| Compound | Case | Theory | Remark | Segregation energy relative to a substitutional site in bulk Ir (negative = favorable segregation) [eV] |
|---|---|---|---|---|
| Ta solute at the Σ7(321)[-111] STGB of fcc Ir | substituting for Ir 1.4 Å from the boundary plane, one solute atom per 0.83 nm² | DFT-r2SCAN | this method missed its lab check | 0.37 |